First-principles data

* HgPb₂Sn₂Te₅ (space group Imm2): AM05 density of states within about 0.2 eV of the Fermi level 0.282 states/eV per atom
* 3R-niobium disulphide (space group R3m), -1% biaxial strain in the (0001) plane: optB88-vdW density of states within about 0.2 eV of the Fermi level 0.936 states/eV per atom, mean Fermi velocity 2.197 10⁵ m/s, energy relative to the unstrained cell 2.664 meV/atom, mean in-plane stress, positive in tension -2.435 GPa
* TiNbSe₄ (space group P2/m): r2SCAN+D3(BJ) density of states within about 0.2 eV of the Fermi level 0.461 states/eV per atom
* PtPdAgIn (space group Pmmm): LDA+SOC density of states within about 0.2 eV of the Fermi level 0.228 states/eV per atom, mean Fermi velocity 5.627 10⁵ m/s